DFT results

Formula  Space group  Case  Functional  Remark  Result
C2H5PO2  P1  at 4 gigapascals  rVV10  -  calculated lowest direct bandgap 4.349 eV
ErAgIn  P-62m  -  PBEsol  -  magnetic moment 0.86 μ_B/atom
Y3ZrO  Pm-3m  -  LDA  -  K0 89 GPa
ZnGeP2  Fdd2  -  r²SCAN+rVV10  -  median of the optical transition energies 4.444 eV
ZrGe4SiN8  I-4  -  PET-OMat-S (machine-learned potential)  doubtful: the cell is unstable against strain in DFT  second-order elastic constant C11 185.9 GPa; second-order elastic constant C12 202.0 GPa; second-order elastic constant C13 140.1 GPa; second-order elastic constant C33 221.0 GPa; second-order elastic constant C44 80.77 GPa
Ba4PbO5  I4  in the Sr4PbO5 lattice  DD-RSH-CAM  -  calculated lowest direct bandgap 4.056 eV
BaSrZr2O6  Amm2  +2% biaxial strain parallel to (100), zero out-of-plane strain  mBJ  doubtful: the result may have an error that comes from the set-up or the analysis  electron effective mass 0.74 m0
Sc4IrCoAu2  R-3m  -  vdW-DF2  -  calculated energy gap 0.00 eV
MgY2HfO6  R3  -  MS0  doubtful  directionally averaged hole effective mass (harmonic mean) 1.587 m0
Ag3Mn3VSe8  R-3m  -  PET-OMat-S (machine-learned potential)  without LO-TO splitting  ω_max(Γ) 220 cm-1
theta-Ni2Si  -  -  r2SCAN  -  N(E) within ~0.2 eV of EF 0.537 states/eV per atom
Ba2CaO3  P-3m1  -  PBEsol  -  formation energy from the elements -2.71 eV/atom
H3GaNF3  Aem2  under biaxial strain of +0.75% in the (010) plane  r2SCAN  -  electron effective mass 0.53 m0
TiPdGe  Pnma  uniaxial strain ∥ [001]: +1%  BEEF-vdW  doubtful: the average over energy may be far from the value at the Fermi level itself, and can even change the other way  N(E) within ~0.4 eV of EF 0.510 states/eV per atom
La4SnPTe2  P2/m  -  PBEsol  -  V/N 31.6 A^3/atom
MgCd4Zn3S8  P3m1  +1.6% uniaxial strain along [0001], other dimensions held  GAM  -  directionally averaged hole effective mass (harmonic mean) 0.612 m0